1. thermal ALD of Rh on Rh(111) using Rh(CH2CHCH2)(CO)2 and O2, doses: 10 Pa for 2 s then 100 Pa for 10 s, with 5 s purges: a mean-field microkinetic model on rev-vdW-DF2 (worse than guessing on published processes) (remark: this model missed its lab check; the model has no sink for the precursor's carbon, so any that stays limits growth; self-limited growth) net Rh GPC at 200 °C 4.1 atoms/nm²